RPBE on rescaled r2SCAN geometries gives interstitial B paired with Cu substituting for Mo in molybdenum (Mo) [Im-3m] (supercell, N_sites = 108) (remark: not checked against measurements; the interaction reaches far, so further shells and periodic images may matter) a binding energy Eb in the most energetically favorable arrangement identified (positive values indicate attraction) of 0.858 eV.

RPBE on rescaled r2SCAN geometries predicts that the defect pair of silicon and off-center fluorine, each replacing one ruthenium atom, in ruthenium (Ru) [P6_3/mmc] (96-site cell, d_pair = 2.91 Å, site-to-site distance 2.71 Å, 1 host neighbor in common, CN(F–Ru) = 3) (remark: the same calculation in r2SCAN missed its lab check on indium's pairs in Cu and Ag; may include binding to the vacancy beside F; the interaction reaches far, so further shells and periodic images may matter) has a binding energy of the complex (positive if association is favoured) of 0.307 eV.

HSE06-D3(BJ) on r2SCAN+rVV10 geometries gives one Si atom on free-standing monolayer 1H-MoS2 with a double S vacancy spanning both faces at minimum separation (remark: barely checked against measurements) an Eb (most stable site, vs. free atom, positive when bound) of 4.93 eV.

RPBE on r2SCAN+rVV10 geometries gives single V atom on free-standing ML 1H-MoTe2 with one empty Te column (remark: the same calculation in r2SCAN+rVV10 missed its lab check) an Eb at the lowest-energy site, relative to the free atom (positive = bound) of 3.75 eV, a transition-state energy for penetration relative to the free atom of -2.88 eV, an energy at the most stable site relative to an adatom on the pristine sheet of -2.28 eV and an energy relative to an adatom on the pristine sheet at the transition state for passing through of -1.41 eV.

PBEsol on rescaled r2SCAN geometries gives the W-W pair (W on Cu's site) in Cu [Fm-3m] (108-site supercell, 2.48 Å apart, on lattice sites 2.53 Å apart, sharing 4 host neighbours) (remark: the same calculation in r2SCAN missed its lab check on indium's pairs in Cu and Ag; the interaction reaches far, so further shells and periodic images may matter) a binding energy of the complex (positive if association is favoured) of 0.994 eV.

RPBE on rescaled r2SCAN geometries gives the Al-Al pair (Al on Si's site) in NiSi [Pnma] (MnP type structure, 96-site supercell, 3.28 Å apart, on lattice sites 3.33 Å apart, sharing 2 host neighbours) (remark: not checked against measurements) a binding energy of the complex (positive if association is favoured) of -0.010 eV.

rev-vdW-DF2 on r2SCAN+rVV10 geometries gives single Al atom on freestanding 1H-MoS2 monolayer with two adjacent S column vacancies (four S atoms missing) (remark: the same calculation in r2SCAN+rVV10 missed its lab check; at its deepest site the atom has taken the place of one Mo, which it pushed off) an Eb at the lowest-energy site, relative to the free atom (positive = bound) of 2.84 eV and an energy at the most stable site relative to an adatom on the pristine sheet of -1.34 eV.

r²SCAN predicts that the defect pair of copper and off-center oxygen, each replacing one nickel atom, in nickel monoaluminide (NiAl) [Pm-3m] (isostructural with CsCl, 108 sites per supercell, pair at 5.71 Å with a nominal site separation of 4.96 Å, coordination shells sharing no host atoms, 4 aluminum and 1 nickel atoms around the oxygen) (remark: not checked against measurements; may include binding to the vacancy beside O) has a binding energy of the complex (positive if association is favoured) of 0.007 eV.